GGA-PBEsol predicts that a (100)-oriented surface of BaIn$_2$Ga$_2$ (space group I4/mmm) (9.5 Å film) has a surface formation energy of 0.69 J/m².

GGA-PBEsol predicts that neutral interstitial H in La$_2$Ni$_3$AuAs$_4$ (space group P$\bar{4}$m2) (30-atom cell, from the pure elements) has an energy of formation of 0.21 eV.

MACE-MPA-0 (machine-learned potential) gives LiMg$_3$W$_2$Pd$_{18}$ (space group I4mm) an isotropic aggregate V$_S$ of 2.383 km s⁻¹ and a Debye temperature (elastic) of 318.3 K.

r²SCAN gives Sc$_2$PtRh$_7$In$_6$ (space group Pm) a density of 10.62 g cm⁻³, a mean nearest-neighbour distance of 2.744 Å, a mean Rh–neighbor distance (8 nearest neighbors) of 2.781 Å and a mean Pt–neighbor distance (8 nearest neighbors) of 2.823 Å.